First-principles data

When an O atom (bonded to 2 In and 1 Ga; 2.74 Å from the defect) at an O vacancy (charge +2; the missing O was bonded to 2 In and 1 Ga; nearest metals In at 2.4 Å, Ga at 2.5 Å, In at 2.6 Å, Ga at 3.2 Å and In at 3.4 Å) in a-InGaZnO4 at a low density of 5.24 g/cm³ is calculated with r2SCAN meta-GGA (remark: not checked against measurements; a learned potential made the glass; without the cell's charged background, about 0.2 eV higher per unit of positive charge; with the core hole its sign may differ), the initial-state O 1s core-level binding energy shift relative to the O average in the defect-free film is 0.29 eV and the O 1s binding energy shift in the initial-state approximation, relative to the same atom without the defect is 0.51 eV.